Simulation summary

The (0001) surface plane of MnIr4Ga intermetallic (space group #187) was studied in r2SCAN, where its E_surf equals 1.72 J/m2.
Within r2SCAN+rVV10, HfGaSbO6 (space group #30) is found to have a magnetization M of 0.00 μB/atom.
Within r2SCAN, CoPdGa2 (space group Fm-3m) is found to have a heat of formation of -0.33 eV per atom.
Within r2SCAN, Mg3TiO5 (space group C2/m) is found to have a volume of 10.3 A^3/atom.